DFT results

crystal  symmetry  functional  mean electron mass [electron masses]
SbS2  C2/m  rev-vdW-DF2  0.44